First-principles data

With DD-r2SCAN, we obtain for an oxygen divacancy in baddeleyite (zirconia) (most stable configuration of each charge state) (remark: not checked against measurements) a relaxation volume in charge state +1 with the Fermi level at the valence band maximum of -3.2 Å^3 and a relaxation volume ΔV<sub>rel</sub> of the +1 charge state, Fermi energy at the conduction band edge of -2.9 Å^3.
Calculations on the N interstitial next to C on a lattice site in silicon (most stable configuration of each charge state) with DD-r2SCAN yield a relaxation volume in charge state -1 with the Fermi level at the valence band maximum of -14.8 Å^3, a relaxation volume ΔV<sub>rel</sub> of the -1 charge state, Fermi energy at the conduction band edge of -12.1 Å^3, a min. slope of formation energy vs. (001) biaxial tensile strain across orientational variants of the defect, q = -1, E<sub>F</sub> = VBM of 103 meV/%, a maximum dE_f/dε over defect orientations for biaxial tensile strain in the (001) plane, q = -1, E<sub>F</sub> at the VBM of 123 meV/%, a strain derivative of the defect formation energy for uniaxial stress along [110] (tensile strain positive), charge state -1, E<sub>F</sub> at the VBM, minimum over defect orientations of -17 meV/% and a maximum strain derivative of the defect formation energy over orientations, uniaxial tension along [110], charge state -1, Fermi level at the VBM of 121 meV/%.